{"compound": "PtSnTe", "space_group": "Pca2_1, no. 29", "system": "neutral Sn vacancy (VSn), 24-atom cell", "method": "r²SCAN", "remark": "doubtful: the average over energy may be far from the value at the Fermi level itself, and can even change the other way", "density of states within about 0.4 eV of the Fermi level [states/eV per atom]": 0.248}
{"compound": "VWIr2", "space_group": "Imma, no. 74", "method": "LDA", "density of states within about 0.4 eV of the Fermi level [states/eV per atom]": 0.723}
{"compound": "Co5Pt4", "space_group": "I4/mmm, no. 139", "system": "(100) surface, 7.8 Å film", "method": "MEAM (force field)", "surface energy [J/m2]": 2.18}
{"compound": "HfSeTe", "space_group": "Pm, no. 6", "system": "ultrathin sheet, 1 layer", "method": "HSE06+D3(BJ)", "remark": "doubtful", "calculated band gap [eV]": 0.34}
{"compound": "ZrNbTe4", "space_group": "P-3m1, no. 164", "system": "substitutional vanadium impurity at the Nb site, 1 in 4", "method": "BEEF-vdW", "remark": "doubtful: it includes the strain energy of another functional's geometry", "substitution energy [eV]": 0.22}
{"compound": "barium chromate(VI) (BaCrO4)", "space_group": "I4_1/amd, no. 141", "method": "vdW-DF3-opt2", "calculated smallest direct gap [eV]": 2.605, "lab value": "BaCrO4 (Pnma): band gap = 2.6 eV"}
{"compound": "Mn2Ge", "space_group": "P6_3/mmc, no. 194", "system": "substitutional Ag impurity at the Mn site (AgMn) (11-fold site), 25% Ag", "method": "WC", "density of states within about 0.4 eV of the Fermi level [states/eV per atom]": 0.905, "spin polarisation near the Fermi level [%]": -44.04, "net spin moment of the cell [μB]": 10.21, "largest spin moment on one atom [μB]": 3.451}
{"compound": "MnPtCu2", "space_group": "I4/mmm, no. 139", "system": "(100) surface, 7.4 Å film", "method": "GGA-PBEsol", "surface energy [J/m2]": 2.06}
{"compound": "ZnGa2S2Se2", "space_group": "P1, no. 1", "method": "GGA-PBEsol", "electron effective mass [m_e]": 0.17}
{"compound": "ordered In0.25Al0.75P0.5As0.5", "space_group": "P-4m2, no. 115", "method": "r²SCAN", "lattice constant a [Å]": 4.014, "lattice constant c [Å]": 11.37}
{"compound": "PbSnSSe", "space_group": "R-3m, no. 166", "system": "(10-10) surface, 4.8 Å film", "method": "rMS-RPBEl", "remark": "doubtful: it includes the strain energy of another functional's geometry", "surface energy [J/m2]": 0.09}
{"compound": "PbP2O6", "space_group": "P2_1/c, no. 14", "system": "neutral H interstitial (H_i), 72-atom cell", "method": "WC", "net spin moment of the cell [μB]": 1, "largest spin moment on one atom [μB]": 0.103}
{"compound": "In6TeO12", "space_group": "R-3, no. 148", "method": "GGA-PBEsol", "median energy of the optical transitions [eV]": 7.775}
{"compound": "NaAg2SbBr6", "space_group": "R3, no. 146", "system": "neutral Ag vacancy (VAg) (site 1 of 2), 30-atom cell", "method": "HSE", "calculated widest gap near the Fermi level [eV]": 2.964, "calculated gap between filled and empty levels [eV]": 0.000}
{"compound": "La5Ir2Sn", "space_group": "Fmmm, no. 69", "system": "substitutional Al impurity at the Sn site (AlSn), 1 in 4", "method": "GGA-PBEsol", "density of states within about 0.4 eV of the Fermi level [states/eV per atom]": 0.954}
{"compound": "Y4AgAl3", "space_group": "P4/mmm", "system": "(110) surface, 7.5 Å film", "method": "r²SCAN+SOC", "density of states within about 0.2 eV of the Fermi level [states/eV per atom]": 0.935}